Calculated properties

[r2SCAN] cotunnite-type MnF2 (Pnma), (010) surface, 10.5 Å film (remark: not the ground state; doubtful: the cells may differ in a second way, such as a distortion that only some of them made, so their differences needn't come from the stated change): surface energy = 0.4 J/m²
[r2SCAN] RhPtNiGa (F-43m), Mn substituting for Pt, 1 in 8: density of states within about 0.4 eV of the Fermi level = 0.629 states/eV per atom, spin polarisation near the Fermi level = -57.06 %, net spin moment of the cell = 12.6 μB, largest spin moment on one atom = 3.732 μB
[r2SCAN+rVV10] NiTi2ZrSi4 (Pm, monoclinic), Hf atom occupying a Zr lattice site, 1 in 4: substitution energy = 0.2 eV
[BEEF-vdW] ZnAgZr4 (P4/mmm, tetragonal), neutral Zn on the Ag site, 24-atom cell, from the pure elements (remark: doubtful: it includes the strain energy of another functional's geometry): formation energy = -0.1 eV
[r2SCAN] Ru3HfSc2 (P4/mmm, tetragonal): calculated band gap = 0.0 eV
[r2SCAN+SOC] RhWNb6 (I4/mmm, tetragonal), neutral W vacancy, 32-atom cell, from the pure elements (remark: doubtful: it includes the strain energy of another functional's geometry): formation energy = 2.2 eV
[HSE06] WSnAl2O8 (Cm, monoclinic): calculated widest gap near the Fermi level = 3.570 eV, calculated gap between filled and empty levels = 3.570 eV
[LDA] W2B (I4/mcm, tetragonal): density of states within about 0.4 eV of the Fermi level = 0.559 states/eV per atom